PBEsol gives Ga replacing Zn (next to 3 S and 1 Te) in ordered ZnS0.5Te0.5 (R3m, rhombohedral) (7.14% Ga doping) a net spin moment of the cell of 0.921 μB and a largest spin moment on one atom of 0.189 μB. PBE gives neutral interstitial Li in cubic AlN (F-43m, cubic) (32-atom host supercell) (remark: doubtful) a net spin moment of the cell of 0.171 μB and a largest spin moment on one atom of 0.003 μB. PBE gives V substituting for W in a sheet of WS2 (1 in 12) (remark: doubtful) a net spin moment of the cell of 0.455 μB and a largest spin moment on one atom of 0.085 μB. WC gives As replacing S (site 3 of 4) in Zn3Al2S6 (R3, rhombohedral) (1/18 substitution) a net spin moment of the cell of 1 μB and a largest spin moment on one atom of 0.276 μB. LDA predicts that Sb substituting for Se (site 1 of 2) in Al4TeSe2S (P3m1) (1 in 8) (remark: doubtful: the moment doesn't fit the electron count, so bands are partly filled on this k-mesh) has a net spin moment of the cell of 0.550 μB and a largest spin moment on one atom of 0.134 μB. PBEsol gives a neutral N monovacancy (site 4 of 4) in GeSi2N4 (Cc, monoclinic) (28-atom host supercell) a net spin moment of the cell of 1 μB and a largest spin moment on one atom of 0.193 μB. PBEsol predicts that Nb substituting for Sn in Ba2ZrSnO6 (Fm-3m) (1 in 4) (remark: doubtful) has a net spin moment of the cell of 0.333 μB and a largest spin moment on one atom of 0.115 μB. PBEsol predicts that Br replacing Se in SrMgSe2 (R-3m, rhombohedral) (25% bromine-substituted, -1.5% equibiaxial strain in (0001) ∥ cubic {111}) (remark: doubtful: the moment doesn't fit the electron count, so bands are partly filled on this k-mesh) has a net spin moment of the cell of 0.714 μB and a largest spin moment on one atom of 0.079 μB.